Simulation summary

Q: What does PBE0-D3(BJ)//ωB97X-D3(BJ) give for the gas-phase dissociation ZrCpH → ZrCp + H (remark: not checked against measurements; a ground state's spin is unsure)?
A: The BDE(0 K) is 3.00 eV.

Task: estimate the ωB97M-V//ωB97X-D3(BJ) result for the gas-phase dissociation GeH(OMe)3 → Ge(OMe)3 + H (remark: not checked against measurements).
Answer: BDE(0 K) 3.46 eV

Q: What does r2SCAN-D4//ωB97X-D3(BJ) give for the gas-phase dissociation MoCp(OH) → Mo(OH) + Cp (remark: not checked against measurements)?
A: The BDE(0 K) is 3.78 eV.

Q: What does PBE0-D3(BJ)//ωB97X-D3(BJ) give for the gas-phase dissociation SnHBr → SnH + Br (remark: not checked against measurements)?
A: The BDE(0 K) is 3.34 eV.

Q: What does r2SCAN-D4//ωB97X-D3(BJ) give for the removal of NO from gaseous Co(CO)(NO)(PH3) to leave Co(CO)(PH3) (remark: not checked against measurements; the double hybrid and the other functionals disagree)?
A: The BDE(0 K) is 2.51 eV.

Task: estimate the ωB97M-V//ωB97X-D3(BJ) result for the gas-phase dissociation Te(OMe) → Te + OCH3 (remark: not checked against measurements).
Answer: BDE(0 K) 2.07 eV

Q: What does ωB97M-V//ωB97X-D3(BJ) give for CH3CF2CH3 → CH3CFCH3 + F (gas phase) (parent molecule: 2,2-difluoropropane) (remark: not checked against measurements)?
A: The BDE(0 K) is 5.24 eV.

Q: What does CCSD(T)//ωB97X-D3(BJ) give for CFClI2 → CClI2 + F (gas phase) (remark: not checked against measurements)?
A: The BDE(0 K) is 4.28 eV.

Q: What does B2GP-PLYP-D3(BJ)//ωB97X-D3(BJ) give for the gas-phase dissociation Ti(NH2)3(NMe2) → Ti(NH2)2(NMe2) + NH2 (remark: not checked against measurements)?
A: The BDE(0 K) is 3.81 eV.

Task: estimate the PBE0-D3(BJ)//ωB97X-D3(BJ) result for NClBr → NBr + Cl (gas phase) (remark: not checked against measurements).
Answer: BDE(0 K) 2.13 eV

Task: estimate the CCSD(T)//ωB97X-D3(BJ) result for HfH3 → HfH2 + H (gas phase) (remark: not checked against measurements).
Answer: BDE(0 K) 3.13 eV

Q: What does ωB97M-V//ωB97X-D3(BJ) give for the gas-phase dissociation WOCl4(SMe2) → WOCl4 + Me2S (remark: not checked against measurements)?
A: The BDE(0 K) is 0.74 eV.

Task: estimate the B2GP-PLYP-D3(BJ)//ωB97X-D3(BJ) result for MoBr(CO) → Mo(CO) + Br (gas phase) (remark: not checked against measurements).
Answer: BDE(0 K) 4.33 eV

Q: What does B2GP-PLYP-D3(BJ)//ωB97X-D3(BJ) give for SiCl(OSiH3) → Si(OSiH3) + Cl (gas phase) (remark: not checked against measurements)?
A: The BDE(0 K) is 4.60 eV.

Task: estimate the PBE0-D3(BJ)//ωB97X-D3(BJ) result for the gas-phase dissociation Hf(NMe2)2(OH) → Hf(NMe2)(OH) + NMe2 (remark: not checked against measurements).
Answer: BDE(0 K) 3.77 eV

Task: estimate the B2GP-PLYP-D3(BJ)//ωB97X-D3(BJ) result for the gas-phase dissociation SnCl4(py) → SnCl3(py) + Cl (py: pyridine) (remark: not checked against measurements).
Answer: BDE(0 K) 3.31 eV